Relaxed structures from a DFT study of Te on P's site at the P core of the 30° Shockley partial in InP (F-43m)

They can include metastable forms and reference structures, such as a clean host or a free molecule. Learned potentials proposed many of the starting structures, and made any amorphous part.

The defect in the dipole's cell (In288P287Te, net moment 1 μB), relaxed in r2SCAN:
576
Lattice="22.3452 -20.4671 0.9988 21.172 20.4671 -0.9253 0 0 16.707" pbc="T T T"
P 13.013 9.79 -0.409
In 27.556 7.24 -0.254
P 27.528 9.795 -0.253
In 15.441 10.627 -0.279
In 29.922 10.679 -0.339
P 15.472 13.19 -0.253
P 17.899 6.384 -0.231
P 25.154 6.383 -0.194
In 20.316 7.228 -0.193
P 20.294 9.785 -0.208
In 22.707 10.638 -0.201
P 22.718 13.196 -0.161
In 17.897 14.038 -0.173
In 25.128 14.056 -0.196
In 25.222 3.829 -0.135
P 17.966 16.596 -0.079
P 25.172 16.614 -0.106
In 20.392 17.464 -0.052
P 13.322 -0.447 0.048
In 15.722 0.429 0.006
In 22.957 0.42 0.019
In 28.004 -2.986 0.236
In 13.487 -2.993 0.276
P 30.534 -7.233 0.39
P 32.973 -3.747 0.373
In 11.133 -6.379 0.47
In 32.952 -6.336 0.484
P 11.082 -3.814 0.451
P 8.738 -7.245 0.626
In 6.412 -2.995 0.739
In 35.416 -2.966 0.837
P 6.601 -0.428 0.865
In 4.2 0.441 0.968
P 42.936 -0.445 1.114
In 40.556 0.429 1.17
P 4.424 2.995 1.245
P 35.654 -0.419 1.266
In 6.859 3.862 1.29
P 6.924 6.415 1.413
In 35.964 3.912 1.509
P 35.982 6.451 1.552
In 9.37 7.201 1.608
P 11.88 2.944 1.718
P 33.548 3.157 1.717
In 31.148 7.307 1.702
P 31.136 9.848 1.731
In 11.801 10.662 1.662
In 14.305 3.829 1.842
P 14.249 6.387 1.762
P 28.767 6.401 1.831
In 16.674 7.227 1.847
P 16.66 9.787 1.821
In 26.314 10.629 1.843
P 19.191 2.976 1.946
In 28.815 3.846 1.886
P 21.53 6.378 1.902
In 23.938 7.227 1.894
P 23.907 9.781 1.885
In 19.081 10.633 1.879
P 19.102 13.193 1.918
P 26.3 13.18 1.888
In 21.519 14.049 1.936
P 26.429 2.974 1.959
In 21.6 3.823 1.965
P 21.579 16.607 2.03
In 23.993 17.483 2.003
P 31.311 -0.451 2.051
P 16.944 -0.427 2.112
P 24.189 -0.441 2.106
In 19.343 0.425 2.095
In 26.58 0.422 2.075
In 12.309 0.463 2.183
In 33.548 0.679 2.153
P 19.533 -17.48 2.294
In 21.944 -16.616 2.251
P 22.012 -14.058 2.335
In 24.429 -13.205 2.343
P 19.594 -7.235 2.348
In 22.004 -6.39 2.334
P 21.939 -3.836 2.254
In 17.091 -2.978 2.27
In 24.349 -2.993 2.267
In 17.217 -13.181 2.392
P 17.212 -10.632 2.419
P 24.452 -10.647 2.371
In 19.621 -9.788 2.371
In 26.874 -9.807 2.416
P 26.865 -7.245 2.383
In 14.751 -6.393 2.425
P 14.694 -3.839 2.362
P 29.245 -3.837 2.359
In 31.668 -2.98 2.414
In 12.373 -9.781 2.534
In 29.287 -6.402 2.459
P 31.733 -10.687 2.559
P 12.344 -7.228 2.551
P 34.168 -7.225 2.6
In 7.529 -6.447 2.74
In 9.948 -3.222 2.659
In 36.603 -6.414 2.824
P 7.522 -3.9 2.827
P 36.661 -3.849 2.911
In 39.111 -3.019 3.014
In 7.525 0.538 3.042
P 3.009 -0.422 3.072
In 0.61 0.433 3.141
P 39.361 -0.466 3.239
In 36.997 0.406 3.326
P 8.052 3.019 3.413
Te 10.027 -0.535 3.496
P 37.117 2.973 3.561
In 34.78 7.29 3.65
P 10.575 6.299 3.725
In 10.558 3.704 3.753
In 32.347 4.011 3.807
P 32.349 6.529 3.795
In 12.994 7.199 3.833
P 13.007 9.778 3.771
In 29.927 10.656 3.84
P 17.898 6.382 3.948
In 27.554 7.243 3.922
P 27.526 9.793 3.924
In 15.433 10.628 3.9
P 15.461 13.195 3.926
P 15.553 2.965 3.959
P 30.02 2.988 3.971
In 17.966 3.826 4.021
In 25.216 3.827 4.04
P 25.154 6.381 3.981
In 20.315 7.226 3.986
P 20.292 9.783 3.97
In 22.705 10.634 3.978
P 22.712 13.191 4.019
In 17.888 14.037 4.008
In 25.121 14.05 3.992
In 30.1 0.424 4.132
P 22.82 2.971 4.061
P 17.95 16.597 4.109
P 25.163 16.608 4.079
In 20.375 17.466 4.126
P 27.738 -0.455 4.2
P 20.584 -0.434 4.18
In 15.806 0.42 4.237
In 22.976 0.419 4.178
P 23.134 -17.475 4.336
In 25.559 -16.617 4.34
In 20.72 -2.985 4.331
In 18.344 -16.617 4.393
P 25.633 -14.057 4.433
In 20.809 -13.204 4.429
P 23.218 -7.242 4.43
In 18.381 -6.39 4.433
P 18.319 -3.837 4.353
P 25.574 -3.847 4.375
In 27.991 -3.001 4.422
P 13.425 -0.434 4.352
P 18.398 -14.059 4.469
In 28.058 -13.21 4.503
P 20.822 -10.646 4.457
P 28.092 -10.646 4.519
In 16.005 -9.792 4.514
In 23.237 -9.799 4.456
P 15.978 -7.243 4.496
In 25.635 -6.404 4.461
In 13.518 -2.994 4.468
P 13.599 -10.638 4.595
In 30.522 -9.808 4.629
P 30.532 -7.231 4.569
P 32.985 -3.756 4.556
In 11.175 -6.47 4.707
In 32.954 -6.345 4.663
P 8.751 -7.268 4.811
P 11.157 -3.93 4.768
In 6.396 -2.988 4.952
In 35.442 -3 5.001
P 6.506 -0.426 5.165
In 4.13 0.444 5.227
P 42.895 -0.439 5.282
In 33.543 0.673 5.307
P 35.779 -0.466 5.411
In 40.506 0.43 5.36
P 4.403 2.997 5.439
In 6.842 3.848 5.517
P 6.918 6.404 5.608
In 35.97 3.908 5.66
P 35.98 6.447 5.724
In 9.363 7.195 5.787
In 11.797 10.66 5.84
P 11.84 2.868 5.904
P 33.562 3.135 5.851
P 14.232 6.344 5.938
In 31.139 7.302 5.909
P 31.136 9.837 5.919
In 14.275 3.772 6.016
In 28.8 3.846 6.047
P 28.758 6.398 6.007
In 16.656 7.208 6.023
P 16.65 9.771 5.995
In 26.317 10.629 6.023
P 19.208 2.978 6.121
P 26.417 2.97 6.133
In 21.613 3.828 6.144
P 21.537 6.381 6.079
In 23.945 7.228 6.071
P 23.91 9.781 6.063
In 19.072 10.621 6.056
P 19.093 13.18 6.092
P 26.309 13.18 6.066
In 21.508 14.04 6.114
P 31.428 -0.409 6.198
P 21.559 16.597 6.203
In 23.97 17.47 6.184
P 17.051 -0.443 6.296
P 24.16 -0.447 6.29
In 19.422 0.43 6.274
In 26.542 0.419 6.275
In 21.931 -16.615 6.431
P 21.934 -3.839 6.432
In 17.131 -2.996 6.448
In 24.343 -2.997 6.446
P 19.517 -17.48 6.475
P 22.005 -14.057 6.513
In 24.423 -13.204 6.522
P 24.449 -10.644 6.548
In 19.618 -9.79 6.548
P 19.59 -7.237 6.526
In 22 -6.393 6.512
P 14.747 -3.872 6.527
P 29.257 -3.823 6.537
In 12.099 0.357 6.457
In 17.215 -13.184 6.567
P 17.209 -10.635 6.597
In 26.872 -9.803 6.602
P 26.868 -7.24 6.563
In 14.783 -6.421 6.6
In 29.291 -6.391 6.639
In 31.682 -2.947 6.587
P 31.73 -10.692 6.736
In 12.398 -9.869 6.715
P 12.408 -7.34 6.735
P 34.164 -7.229 6.78
In 7.54 -6.442 6.915
In 9.949 -3.118 6.907
In 36.595 -6.405 7.009
P 7.537 -3.897 7.013
P 36.639 -3.839 7.113
In 39.082 -2.998 7.196
P 2.921 -0.437 7.277
In 0.551 0.441 7.317
In 7.663 0.432 7.302
P 39.268 -0.439 7.426
In 36.884 0.466 7.571
P 8.085 2.959 7.596
P 9.938 -0.643 7.73
P 37.088 3.015 7.752
In 34.777 7.253 7.842
In 10.567 3.715 7.936
P 10.578 6.304 7.9
P 13.007 9.777 7.946
In 32.349 3.907 7.973
P 32.359 6.452 7.963
In 12.997 7.199 8.004
In 29.919 10.651 8.02
P 15.564 2.967 8.128
P 29.992 2.999 8.137
P 17.901 6.384 8.121
In 27.554 7.23 8.107
P 20.29 9.783 8.147
P 27.523 9.781 8.103
In 15.433 10.624 8.074
P 15.461 13.19 8.098
P 22.827 2.971 8.243
In 17.975 3.829 8.19
In 25.225 3.826 8.225
P 25.152 6.379 8.161
In 20.318 7.227 8.161
In 22.704 10.632 8.155
P 22.708 13.187 8.195
In 17.886 14.036 8.18
In 25.117 14.043 8.166
In 30.159 0.458 8.25
P 17.945 16.595 8.272
P 25.144 16.595 8.254
In 20.367 17.464 8.302
P 13.526 -0.494 8.418
P 20.594 -0.435 8.388
P 27.778 -0.441 8.352
In 15.862 0.429 8.36
In 22.982 0.419 8.378
P 23.119 -17.472 8.516
In 25.544 -16.607 8.529
P 18.33 -3.844 8.546
In 20.728 -2.987 8.516
In 18.328 -16.611 8.575
P 18.391 -14.054 8.649
P 25.626 -14.05 8.614
In 20.803 -13.201 8.607
P 20.819 -10.643 8.636
In 23.234 -9.797 8.634
P 23.216 -7.239 8.608
In 18.386 -6.396 8.62
In 25.634 -6.399 8.638
P 25.576 -3.841 8.552
In 13.559 -3.044 8.625
In 27.992 -2.987 8.595
In 28.057 -13.22 8.697
P 28.091 -10.654 8.701
In 16.003 -9.805 8.699
P 15.985 -7.255 8.688
P 30.53 -7.235 8.746
P 32.977 -3.752 8.733
P 13.604 -10.673 8.8
In 30.519 -9.811 8.805
In 11.191 -6.572 8.836
In 32.949 -6.338 8.84
P 11.24 -4.063 8.845
P 8.747 -7.278 8.985
In 6.368 -2.989 9.122
In 35.417 -2.934 9.199
P 6.421 -0.438 9.331
In 4.08 0.459 9.388
P 42.875 -0.443 9.461
In 40.499 0.431 9.512
P 35.611 -0.396 9.613
P 4.407 3.001 9.614
In 6.875 3.797 9.698
P 6.927 6.366 9.788
In 35.929 3.892 9.875
P 35.977 6.436 9.924
P 9.99 -0.658 9.987
P 33.525 3.124 10.048
In 9.364 7.191 9.965
In 11.796 10.66 10.015
P 11.901 2.904 10.06
P 14.25 6.375 10.11
In 31.15 7.286 10.063
P 31.14 9.826 10.088
In 14.308 3.813 10.186
P 28.767 6.387 10.187
In 16.672 7.224 10.198
P 16.657 9.785 10.171
P 23.914 9.784 10.239
In 19.077 10.631 10.232
In 26.322 10.636 10.198
P 26.321 13.188 10.237
P 19.204 2.979 10.297
P 26.433 2.969 10.317
In 21.611 3.827 10.32
In 28.825 3.832 10.257
P 21.537 6.381 10.255
In 23.945 7.23 10.25
P 19.091 13.19 10.27
In 21.507 14.043 10.29
P 31.269 -0.459 10.351
In 12.272 0.38 10.442
In 26.582 0.417 10.442
P 21.553 16.6 10.38
In 23.964 17.472 10.356
P 17.013 -0.434 10.482
P 24.189 -0.442 10.476
In 19.393 0.43 10.464
P 19.508 -17.48 10.649
In 21.919 -16.611 10.61
P 21.938 -3.837 10.619
In 17.128 -2.986 10.629
In 24.348 -2.993 10.627
P 21.999 -14.055 10.69
In 24.416 -13.203 10.702
P 24.444 -10.645 10.726
In 19.617 -9.791 10.73
P 19.592 -7.237 10.713
P 26.858 -7.249 10.74
In 22.002 -6.392 10.693
P 14.747 -3.867 10.722
P 29.233 -3.845 10.713
In 33.51 0.659 10.683
In 17.207 -13.188 10.753
P 17.208 -10.637 10.784
In 26.867 -9.809 10.779
In 14.775 -6.416 10.781
In 29.279 -6.405 10.815
In 31.649 -2.963 10.754
P 31.729 -10.695 10.911
In 12.395 -9.855 10.906
P 12.396 -7.323 10.927
In 9.999 -3.111 10.851
P 34.164 -7.227 10.954
In 7.55 -6.414 11.087
In 36.597 -6.407 11.177
P 7.575 -3.869 11.163
P 36.655 -3.845 11.268
In 7.88 0.35 11.337
In 39.102 -3.013 11.372
P 2.892 -0.436 11.443
In 0.525 0.443 11.5
P 39.35 -0.464 11.599
In 36.969 0.375 11.695
P 8.157 2.898 11.764
P 37.095 2.955 11.923
In 34.779 7.287 12.026
In 10.612 3.715 12.099
P 10.591 6.306 12.07
P 13.011 9.786 12.121
In 32.382 3.993 12.167
P 32.353 6.518 12.155
In 13.005 7.209 12.178
In 29.93 10.659 12.188
P 15.558 2.977 12.306
P 30.043 2.97 12.328
P 17.903 6.385 12.298
P 25.159 6.38 12.337
In 20.318 7.228 12.337
In 27.561 7.24 12.279
P 20.294 9.785 12.321
P 27.53 9.792 12.278
In 15.436 10.633 12.251
In 22.707 10.637 12.329
P 15.46 13.199 12.276
In 25.126 14.053 12.333
P 22.824 2.972 12.42
In 17.971 3.828 12.368
In 25.224 3.825 12.399
P 22.716 13.193 12.367
In 17.887 14.04 12.362
P 25.17 16.607 12.413
In 15.762 0.429 12.527
In 30.129 0.394 12.481
P 17.947 16.599 12.464
In 20.371 17.466 12.484
P 27.748 -0.454 12.562
P 13.387 -0.447 12.59
P 20.585 -0.431 12.569
In 22.981 0.42 12.554
P 23.117 -17.47 12.689
In 25.547 -16.608 12.701
P 18.321 -3.833 12.732
P 25.571 -3.846 12.733
In 20.722 -2.983 12.698
In 18.314 -16.624 12.751
P 18.392 -14.064 12.828
P 25.627 -14.05 12.788
In 20.8 -13.205 12.787
P 20.818 -10.647 12.816
In 23.232 -9.799 12.813
P 23.215 -7.242 12.788
In 18.381 -6.386 12.801
In 25.632 -6.402 12.816
In 13.507 -2.999 12.778
In 27.987 -2.999 12.777
In 28.063 -13.227 12.864
P 28.094 -10.658 12.873
In 16.004 -9.788 12.881
P 15.978 -7.238 12.874
P 30.534 -7.232 12.92
P 32.988 -3.738 12.9
P 13.602 -10.639 12.994
In 30.522 -9.809 12.981
In 11.164 -6.436 12.986
In 32.952 -6.326 13.013
P 11.144 -3.901 12.973
P 8.754 -7.264 13.153
In 6.399 -2.961 13.273
In 35.453 -2.983 13.368
P 6.526 -0.411 13.403
In 4.158 0.443 13.491
In 33.591 0.652 13.497
P 42.879 -0.441 13.663
In 40.494 0.427 13.726
P 35.829 -0.48 13.827
P 4.428 2.991 13.773
In 6.898 3.777 13.838
P 6.937 6.354 13.946
In 35.957 3.904 14.023
P 35.986 6.447 14.093
In 9.369 7.191 14.131
P 9.808 -0.571 14.215
P 11.897 2.925 14.245
P 33.573 3.102 14.224
In 11.797 10.663 14.189
P 14.252 6.38 14.287
In 31.149 7.309 14.262
P 16.661 9.787 14.346
P 31.137 9.85 14.274
In 14.302 3.817 14.366
In 28.823 3.84 14.393
P 21.535 6.38 14.432
P 28.768 6.397 14.362
In 16.673 7.227 14.374
In 23.944 7.229 14.423
P 23.913 9.784 14.415
In 19.082 10.631 14.408
In 26.32 10.638 14.373
P 19.103 13.189 14.444
P 26.315 13.19 14.411
P 19.195 2.979 14.476
P 26.433 2.973 14.492
In 21.604 3.824 14.497
In 21.519 14.047 14.463
In 23.996 17.475 14.521
P 16.952 -0.426 14.646
P 31.48 -0.385 14.561
In 12.069 0.38 14.632
In 19.35 0.428 14.632
In 26.565 0.42 14.639
P 21.58 16.604 14.553
P 24.177 -0.442 14.66
P 19.511 -17.482 14.825
In 21.923 -16.615 14.785
P 21.936 -3.836 14.797
In 17.092 -2.978 14.805
In 24.346 -2.993 14.805
P 22.004 -14.057 14.867
In 17.216 -13.181 14.926
In 24.421 -13.202 14.877
P 24.451 -10.643 14.902
In 19.619 -9.787 14.908
In 26.873 -9.799 14.947
P 19.591 -7.234 14.889
P 26.871 -7.237 14.913
In 22.001 -6.39 14.871
P 14.695 -3.832 14.89
P 29.264 -3.822 14.885
In 31.68 -2.916 14.924
P 17.212 -10.631 14.961
In 14.755 -6.384 14.957
In 29.294 -6.388 14.988
In 9.918 -2.94 15.036
P 31.732 -10.695 15.085
In 12.376 -9.786 15.08
P 12.353 -7.236 15.091
P 34.164 -7.224 15.129
In 7.543 -6.416 15.251
P 7.557 -3.876 15.329
In 36.599 -6.414 15.365
P 36.652 -3.853 15.47
In 7.889 0.411 15.501
In 39.092 -3 15.558
P 2.986 -0.431 15.59
In 0.601 0.436 15.665
P 39.307 -0.446 15.815
In 36.93 0.464 15.924
P 8.124 2.949 15.96
P 37.105 3.012 16.105
In 34.771 7.29 16.188
In 10.586 3.74 16.257
In 32.37 3.91 16.306
P 10.59 6.324 16.252
P 32.365 6.459 16.324
In 13.008 7.214 16.354
P 15.546 2.978 16.488
P 30.012 3.005 16.499
In 17.963 3.826 16.548
In 30.205 0.462 16.595
P 22.822 2.972 16.596
P 20.561 -0.433 16.732
P 27.818 -0.436 16.72
P 23.135 -17.473 16.858
In 18.341 -16.612 16.931
In 25.562 -16.615 16.859
P 18.305 -3.831 16.897
P 25.587 -3.838 16.905
In 20.709 -2.984 16.869
P 18.401 -14.055 17.003
P 25.635 -14.056 16.96
In 20.81 -13.201 16.963
In 28.064 -13.216 17.013
P 28.095 -10.651 17.041
P 20.827 -10.644 16.99
In 23.24 -9.795 16.988
P 15.965 -7.232 17.04
P 23.224 -7.238 16.962
In 18.372 -6.385 16.972
In 25.641 -6.396 16.989
In 15.997 -9.784 17.051
P 13.589 -10.628 17.15
In 30.524 -9.811 17.154
